Ga2AlSbAs2 (I-4m2, #119)
functional: WC
remark: doubtful: the gap is so narrow that the bands may be inverted
harmonic average of the effective mass of holes over crystal directions: 0.060 m_0

GaAlBN3 (P3m1, #156)
functional: PBE
a: 2.994 Å
unit cell dimension c: 7.318 Å
mass density: 4.370 g cm⁻³
average nearest-neighbour interatomic distance: 1.739 Å
minimum distance from Al to its nearest neighbors: 1.859 Å
longest Al–neighbour distance in the first coordination sphere: 1.892 Å

Au3In (Fm-3m)
functional: PBEsol
enthalpy of formation: -0.1 eV/atom

TaMoB2 (R-3m, #166)
functional: PBE
near-Fermi-level density of states (DOS, window half-width ≈ 0.2 eV): 0.329 states/eV per atom
mean Fermi speed: 5.182 10⁵ m/s